DFT results

Ga₅In₃P₇As (space group #25), Zn dopant on a Ga site (Zn_Ga) (site 4 of 5), 1 of 10 replaced / N12 (remark: doubtful: it includes the strain energy of another functional's geometry) / substitution energy 0.9 eV
Ti₂Gd₂O₇ pyrochlore, Y dopant on a Gd site (Y_Gd), 1 of 8 replaced / DFT-PBEsol / calculated widest gap near the Fermi level 2.745 eV / calculated gap between filled and empty levels 2.745 eV [experimental value: undoped Ti2Gd2O7 (cubic pyrochlore, Fd-3m): band gap 3.5 eV]
PdPt₃W₂ (space group #25), (110)-oriented surface, d_slab = 9.0 Å / DFT-PBEsol / work function 5.3 eV
Sn₆Cu₄AuCo (space group #12), (100)-oriented surface, d_slab = 6.2 Å / HSE12 / work function 4.4 eV
Hf2Fe2Cu (space group C2/c) / r2SCAN+rVV10 / density of states within about 0.4 eV of the Fermi level 0.933 states/eV per atom
Ga₃BN₂P₂ (space group #156), (112̄0)-oriented surface, d_slab = 5.0 Å / WC (remark: doubtful: it includes the strain energy of another functional's geometry) / surface energy 0.9 J/m²
Bi₃Sb₃O₃AsS₅ (space group #8), far configuration / PBEsol+D3 / calculated gap between filled and empty levels 0.000 eV
CsRbSrSe2O8 (space group R3m) / MACE-MPA-0 (machine-learned potential) / highest zone-centre vibration of the computed cell 832.6 cm⁻¹